Calculated properties

Compound & Space group & Theory & Remark & Energy of mixing from Tl3CO3F and Rb3CO3F in the P63/m structure [meV/atom] \\
\hline
monoclinic Rb5TlC2O6F2 & Pm, monoclinic & HSE & doubtful: the cell and its end members may not have kept one structure & -6.621 \\